Simulation summary

Crystal	Symmetry	Theory	Formation energy [eV/atom]
trigonal TaO2 (tantalum dioxide)	P-3m1	RPA@r²SCAN	-2.38
LiAgPb2Te2F2	P-4m2	LDA	-1.20